DFT results

[r2SCAN] amorphous In-Ga-Zn oxide (In:Ga:Zn = 5:1:3), O atom (neighbours Zn at 2.01 Å (which has 4 O), In at 2.13 Å (5 O), In at 2.15 Å (5 O), Zn at 2.16 Å (4 O); 2.31 Å from the defect) at an O vacancy (charge +2; the missing O was bonded to 2 In, 1 Ga and 1 Zn; nearest metals In at 2.3 Å, In at 2.3 Å, Zn at 2.5 Å, Ga at 2.9 Å and In at 3.3 Å) (remark: not checked against measurements; a learned potential made the glass; the structure isn't a minimum in HSE06; includes a lasting rearrangement of the glass; without the cell's charged background, about 0.2 eV higher per unit of positive charge; with the core hole its sign may differ): ΔE_B(O 1s, initial state) with respect to the pristine-film O average = 0.21 eV, initial-state O 1s core-level binding energy shift relative to the same atom in the defect-free structure = 0.48 eV
[r2SCAN] amorphous InGaZnO4 (cooled at 3 K/ps), O atom (bonded to 2 In, 1 Ga and 1 Zn; 3.86 Å from the defect) at an O vacancy (charge 0; the missing O was bonded to 3 In and 1 Zn; nearest metals Zn at 1.7 Å, In at 1.8 Å, In at 2.6 Å, In at 3.1 Å and In at 3.3 Å) (remark: not checked against measurements; a learned potential made the glass; with the core hole its sign may differ): ΔE_B(O 1s, initial state) with respect to the pristine-film O average = 0.09 eV, initial-state O 1s core-level binding energy shift relative to the same atom in the defect-free structure = -0.19 eV
[r2SCAN] amorphous indium gallium zinc oxide with an atomic ratio of In:Ga:Zn = 1:1:4, O atom (bonded to 2 In and 2 Zn; 3.75 Å from the defect) at interstitial H (charge -1; as a hydroxyl; nearest metals Zn at 2.5 Å, In at 2.5 Å, Zn at 2.6 Å, Zn at 2.6 Å and In at 2.7 Å) (remark: not checked against measurements; a learned potential made the glass; it may ionize in a larger cell; metals trap two of the electrons, and in HSE06 such forms are almost never as stable as charge +1; includes a lasting rearrangement of the glass; without the cell's charged background, about 0.2 eV higher per unit of positive charge; with the core hole its sign may differ): ΔE_B(O 1s, initial state) with respect to the pristine-film O average = 0.33 eV, initial-state O 1s core-level binding energy shift relative to the same atom in the defect-free structure = 0.69 eV
[r2SCAN] amorphous indium gallium zinc oxide with an atomic ratio of In:Ga:Zn = 3:1:1, O atom (neighbours Ga at 1.87 Å (which has 4 O), Zn at 1.92 Å (4 O), In at 2.10 Å (5 O), Zn at 2.31 Å (4 O)), no defects, quench #3 (remark: not checked against measurements; a learned potential made the glass): ΔE_B(O 1s, initial state) with respect to the pristine-film O average = 0.50 eV